r2SCAN+rVV10 gives Ba,Ta-codoped polar orthorhombic ZrO₂ (Pca2₁) with 6.25% Ba and 12.5% Ta on the cation sites (stress-free, one quasi-random Zr26Ta4Ba2O64 cell) an average transverse effective charge Z*T of Ta of 6.28 e, an average transverse effective charge Z*T of Zr of 5.40 e, an average transverse effective charge Z*T of Ba of 2.87 e and an average transverse effective charge Z*T of O of -2.68 e.
r2SCAN+rVV10 predicts that tetragonal P42/nmc Hf₀.₅Zr₀.₅O₂ with Sr and Ta substituting 3.12% and 6.25% of the cations, respectively (stress-free, one quasi-random Zr15Hf14Ta2SrO64 cell) (remark: the tetragonal cell is distorted, and is tetragonal only on average) has an average transverse effective charge Z*T of Ta of 6.29 e, an average transverse effective charge Z*T of Hf of 5.32 e, an average transverse effective charge Z*T of Zr of 5.39 e, an average transverse effective charge Z*T of Sr of 2.58 e and an average transverse effective charge Z*T of O of -2.66 e.
r2SCAN+rVV10 gives polar orthorhombic (Pca21) HfO2 with Mg on 3.12% of the cation sites and Ta on 6.25% of the cation sites (stress-free, one quasi-random Hf29Ta2MgO64 cell) an average transverse effective charge Z*T of Ta of 6.18 e, an average transverse effective charge Z*T of Hf of 5.21 e, an average transverse effective charge Z*T of Mg of 2.39 e and an average transverse effective charge Z*T of O of -2.59 e.